bulk α-PbO2-type (Pbcn) TiO2
functional: LDA on r2SCAN+rVV10 geometries
remark: not checked against measurements; these methods wrongly put other TiO2 phases below rutile
energy relative to the bulk rutile (P42/mnm) phase: -28.2 meV per cation